## BeMg3O4 (Cm, No. 8)
r2SCAN results
remark: doubtful: the cell and its end members may not have kept one structure
mixing enthalpy with respect to P63mc BeO and P63mc MgO: 108.1 meV per atom

## ordered GeS1.5Se0.5 (Pm, No. 6), -1% biaxial strain in the (100) plane
r²SCAN+rVV10 results
E_strained − E_unstrained: 2.604 meV per atom
direction-averaged in-plane stress σ_ip (positive for tension): -2.060 GPa

## InSc2YN4 (Pmmm, No. 47)
PET-OMat-S (machine-learned potential) results
remark: without LO-TO splitting
maximum zone-center phonon frequency (no LO-TO splitting): 589 cm-1

## Pt5Fe4 (I4/mmm, No. 139)
MACE-MPA-0 (machine-learned potential) results
remark: doubtful: the cell is unstable against strain in DFT
bulk modulus B_0: 209 GPa

## TiNa2K2Te4 (C222, No. 21), +1% biaxial strain in the (100) plane
r2SCAN results
atomic volume: 41.4 Å3/atom

## PdAu2Zn (P4mm)
PET-OMat-S (machine-learned potential) results
remark: without LO-TO splitting
maximum zone-center phonon frequency (no LO-TO splitting): 188 cm-1

## MgCaRb2As2 (P-4m2, No. 115)
TPSSh results
calculated E_g: 1.85 eV

## Cu2CaSiSe4 (I-42m, No. 121), on the lattice of CaCu2SiS4
HSEsol results
lowest zone-center optical phonon frequency (negative if imaginary): -56.07 cm-1